{"formula": "bixbyite yttrium(III) oxide", "case": "Al on the Y site, charge +1, spin 1/2, on the Y site with 6 O at a mean 2.28 Å, about C1 symmetry, nucleus: Y with 6 O at 2.23 to 2.40 Å, 2.34 Å from the atom with the most spin", "xc": "DD-PBE0 on HSE06 geometries", "remark": "the isotropic part lacks core polarization", "isotropic HFCC of ⁸⁹Y [MHz]": 5.44, "axial component b of the ⁸⁹Y hyperfine tensor (where A∥ = a + 2b) [MHz]": -0.16}
{"formula": "wurtzite AlN", "sg": "P63mc", "case": "Y on Al's site next to interstitial N, charge +1, spin 1, about C1 symmetry, nucleus: Y with 6 N at 2.14 to 2.64 Å, part of the defect, 2.31 Å from the atom with the most spin", "xc": "DD-PBE0 on HSE06 geometries", "remark": "the isotropic part lacks core polarization", "isotropic HFCC of ⁸⁹Y [MHz]": 6.63, "axial component b of the ⁸⁹Y hyperfine tensor (where A∥ = a + 2b) [MHz]": -2.20}